formula  symmetry  method  Zr 4d electron count per atom (filled states)  band center ε_4d − EF of occupied Zr states [eV]  Co 3d electron count per atom (filled states)  band center ε_3d − EF of occupied Co states [eV]  Au 5d electron count per atom (filled states)  band center ε_5d − EF of occupied Au states [eV]
Zr6CoAu2  P-62m  r2SCAN  3.1  -1.67  7.9  -2.31  9.5  -5.33